Simulation summary

When V_O near the Al2O3/4H-SiC(0001) interface (4.8 Å into the amorphous Al2O3 from interface 1, the Si face, (0001), of 4H-SiC against Al2O3, at a site bonded to 4 Al, Fermi level at the VBM of 4H-SiC, against O2 molecules) is calculated with HISS (remark: one site in one model; not checked against measurements), the formation energy (charge +1) is 5.33 eV and the formation energy (charge 0) is 7.15 eV. We ran ωB97M-V/C-PCM//B3LYP-D4 on the reaction Si(OSiH3)2F-OSiH3 + HF + CH3COOH (aq, Si-O cleavage, SiO2 cluster model) (3 further explicit waters, etchant at 1 mol/L, its parts already together, associative path) (remark: this method missed its lab check; in ωB97M-V/SMD it lies below a neighboring minimum, so is no barrier from that side) and found that its Gibbs energy of the second transition state relative to the separated reactants (H transfer, 25 °C) is 51.4 kJ/mol and its Gibbs energy of the third transition state relative to the separated reactants (Si-O breaks, 25 °C) is 50.3 kJ/mol. When Co(i) in 2H-WSe2 in P63/mmc (with the pure elements as reservoirs) is calculated with rev-vdW-DF2 with HSE06 band edges (remark: a lower state may be missing; not checked against measurements), the formation energy with Fermi level in mid gap is 2.05 eV and the most stable charge with Fermi level in mid gap is 0.00 e. We ran PBEsol ΔSCF on r²SCAN+rVV10 geometries on a C atom (bonded to 3 H and Si; one of 2 alike) of intact adsorbed SiMe2(NMe2)2 on hydroxylated monoclinic ZrO2(-111) surface (4.5 bridging OH/nm²) (coverage 0.75 per nm²) (remark: its lab check passed, but had no case like this; a bond of the surface opens) and found that its core-level C 1s binding energy (from the vacuum level of the adsorbate-free surface, calibrated to one measured line) is 289.59 eV. We ran DFT-LDA on antipolar orthorhombic (Pbca) HfO2 with La on 12.5% of the cation sites and Mo on 6.25% of the cation sites (stress-free, one quasi-random Hf26La4Mo2O64 cell) (remark: not checked against measurements) and found that its shortest edge of the pseudocubic cell is 5.033 Å, its middle edge of the pseudocubic cell is 5.074 Å and its longest edge of the pseudocubic cell is 5.236 Å. When a free-standing (112) film of 6 cation layers cut from anatase (I41/amd) TiO2 (at -2% biaxial strain, bare) is calculated with r²SCAN+rVV10 (remark: not checked against measurements), the spacing between cation layers 1 and 2 (counted from the surface, mean of both faces) is 2.336 Å, the spacing between cation layers 2 and 3 (counted from the surface, mean of both faces) is 2.373 Å and the spacing between cation layers 3 and 4 (counted from the surface, mean of both faces) is 2.369 Å. When an N vacancy near the interface of Si3N4 on the polar faces of GaN (1.2 Å into the amorphous Si3N4 from interface 1, the Ga face, (0001), of GaN against Si3N4, at a site bonded to 1 Ga + 2 Si, Fermi level at the VBM of GaN, against N2 molecules) is calculated with r²SCAN (remark: one site in one model; not checked against measurements), the formation energy (charge +3) is 1.56 eV, the formation energy (charge +2) is 2.06 eV, the formation energy (charge +1) is 2.05 eV, the formation energy (charge 0) is 4.18 eV and the formation energy (charge -1) is 6.49 eV. We ran r²SCAN on wurtzite ZnO ((0001) film at -2% biaxial strain, lowest unconstrained path found for polarization reversal in 48 formula units) (remark: not checked against measurements) and found that its switching barrier is 73.1 meV per formula unit.